Computed values

We ran LDA on Rh2Sb (Fm-3m) and found that its formation energy is -0.28 eV per atom. When Ag₄Sc₃Y (P4/mmm, no. 123) is calculated with SevenNet-0 (machine-learned potential), the formation energy is -0.32 eV per atom.